Simulation summary

When Cd4Pb6S5Se4Te (Pm, #6) is calculated with TASK, the theoretical band gap Eg is 1.02 eV.
When Hg4SSe2Te (P-4m2) is calculated with revPBE0, the theoretical band gap Eg is 0.25 eV.